crystal, system, functional, remark, ⁶⁷Zn quadrupole coupling C_Q (eQV_zz/h) [MHz]
a-InGaZnO₄ model prepared by cooling at 270 K/ps, "Zn atom (bonded to 4 O; 2.95 Å from the defect) at an O vacancy (charge +2; the missing O was bonded to 2 In and 2 Zn; nearest metals In at 2.2 Å, In at 2.4 Å, Zn at 2.7 Å, Zn at 2.9 Å and Zn at 3.1 Å)", HSE06 on r2SCAN geometries, such values missed their lab check; a learned potential made the glass, 24.5